First-principles data

CuInSe2 (110) grown on Ge (110) by r2SCAN+rVV10 with HSE06 band edges → Ev(CuInSe2) - Ev(Ge) -0.814 eV, Ec(CuInSe2) - Ec(Ge) -0.744 eV [measured: the interface of Ge with CuInSe2: valence band offset = 0.48 eV (Ge's edge is the higher, amorphous Ge on fractured CuInSe2, staggered gaps, photoemission), conduction band offset = 0.25 eV (in size, amorphous Ge on fractured CuInSe2, staggered gaps, photoemission)]
Sc3Zn on amorphous HfO2 by r2SCAN meta-GGA (remark: a learned potential made the glass) → workfunction of the detached gate metal 3.10 eV, unrelaxed W_sep 4.05 J/m^2
P-62m SrP(10-10) on P21/c TaON(111) by r2SCAN+rVV10 → interfacial work of separation 1.33 J/m^2, closest atomic contact across the interface 2.32 Å, potential step due to the interface dipole -2.16 eV
film of Au (111) on RbNdS2 (10-14) by r2SCAN+rVV10 (remark: this method failed a lab check: work of separation) → interfacial work of separation 0.800 J/m^2
Na3AgO2 (110) grown on BaZrO3 (100) by r2SCAN+rVV10 with HSE06 band edges → Ev(Na3AgO2) - Ev(BaZrO3) 1.47 eV, Ec(Na3AgO2) - Ec(BaZrO3) -0.914 eV
film of TaB2 (10-11) on As2S3 (010) by r2SCAN+rVV10 (remark: this method failed a lab check: work of separation) → interfacial work of separation 0.786 J/m^2
InAs0.4375P0.5625/In0.9375Al0.0625P on InP(001) by HSE06 + spin-orbit coupling → Ec(In0.9375Al0.0625P) - Ec(InAs0.4375P0.5625) 0.279 eV, Ev(InAs0.4375P0.5625) - Ev(In0.9375Al0.0625P) 0.308 eV, calculated band gap of InAs0.4375P0.5625 0.896 eV, calculated band gap of In0.9375Al0.0625P 1.48 eV
Bi/Ga2AsSb (110) Schottky junction by r2SCAN with HSE06 band edges (remark: this method failed a lab check: a barrier's change between two contacts on one III–V crystal; this method failed a lab check: a barrier's change between two nitrides or other such compounds on Si or Ge) → Schottky barrier Φn 0.303 eV, Schottky barrier Φp 0.109 eV